β-Si3N4(0001) with 6.0 NH2 and 6.0 NH per nm², after adding 5.3 HCl per nm², one impact of a neutral 50 eV Ar atom, incident along the normal, aimed at a point 0.1 Å from the highest Si atom, on a line that passes 1.22 Å from H 4.1 Å above the top and 0.33 Å from H 3.1 Å above the top, slab at 0 K, at the moment of the greatest force on the projectile by RPBE on r²SCAN geometries (remark: not checked against measurements; one trajectory, not a mean) => potential energy relative to the slab at rest and the projectile at infinity 10.37 eV
α-quartz SiO$_{2}$(0001) with 9.7 geminal silanol groups/nm², dosed with 2.8 HCl/nm², one impact of a neutral 25 eV Ar atom, along the surface normal, aiming point 0.1 Å from the uppermost Si atom, trajectory missing H 1.2 Å above the top by 1.83 Å and H 0.7 Å above the top by 1.46 Å, 0 K slab, at the instant of maximum force on the projectile by r²SCAN+rVV10 on r²SCAN geometries (remark: not checked against measurements; one trajectory, not a mean) => potential energy relative to the slab at rest and the projectile at infinity 8.84 eV
Si(100)-(2×1), with one H on each dimer atom, one impact of a neutral 5 eV H atom, incident along the normal, on a line that passes 1.92 Å from Si 1.2 Å below the top and 0.14 Å from Si 2.5 Å below the top, slab at 0 K, at the moment of the greatest force on the projectile by r²SCAN+rVV10 on r²SCAN geometries (remark: not checked against measurements; one trajectory, not a mean) => potential energy relative to the slab at rest and the projectile at infinity 4.55 eV
clean W(110) dosed with 14.2 F atoms per nm², one impact of a neutral 25 eV Ar atom, incident along the normal, on a line that passes 1.68 Å from F 1.6 Å above the top and 1.37 Å from F 1.3 Å above the top, slab at 0 K, at the moment of the greatest force on the projectile by RPBE on r²SCAN geometries (remark: not checked against measurements; one trajectory, not a mean) => potential energy relative to the slab at rest and the projectile at infinity 16.10 eV
clean amorphous Al$_{2}$O$_{3}$ surface, one impact of a neutral 25 eV H atom, 0 K slab, normal-incidence trajectory whose line lies 0.79 Å from O 0.6 Å under the top and 0.88 Å from Al 1.2 Å under the top, taken at the projectile's force maximum by RPBE on r²SCAN geometries (remark: not checked against measurements; one trajectory, not a mean; a learned potential made the glass) => potential energy relative to the slab at rest and the projectile at infinity 11.36 eV
clean Ru(0001) dosed with 15.9 O atoms per nm², one impact of a neutral 25 eV Ar atom, θ$_{i}$ = 0°, b = 0.79 Å from O at +1.2 Å and 0.77 Å from Ru at 0 Å relative to the top, T$_{slab}$ = 0 K, at max force on the projectile by r²SCAN+rVV10 on r²SCAN geometries (remark: not checked against measurements; one trajectory, not a mean) => potential energy relative to the slab at rest and the projectile at infinity 17.20 eV